1. Li2GeO3 (space group Cmc21): r2SCAN minimum principal converse piezoelectric coefficient d with the field along the polar axis -5.7 pC/N, highest piezoelectric coupling k² for thickness-shear vibration 11.4 %, maximum e31,f 0.74 C m⁻², (e31,f²/ε)_max 7.4 GPa
2. PNCl2 (space group Pna21): r²SCAN+rVV10 minimum principal converse piezoelectric coefficient d with the field along the polar axis -1.0 pC/N, highest piezoelectric coupling k² for thickness-shear vibration 1.0 %, maximum e31,f 0.04 C m⁻², (e31,f²/ε)_max 0.0 GPa